How well do first-principles methods describe KHoO2 (R-3m)?

### Density
| source | value | notes |
|---|---|---|
| r²SCANh | 6.25 g/cm³ | calculated |
| r²SCAN+rVV10 | 6.29 g/cm³ | calculated |
| DFT-r2SCAN | 6.22 g/cm³ | calculated |
| measured | 6.15 g/cm³ | α-NaFeO2 type, X-ray density |
| measured | 6.11 g/cm³ | α-NaFeO2 type, powder, directly measured, not X-ray density |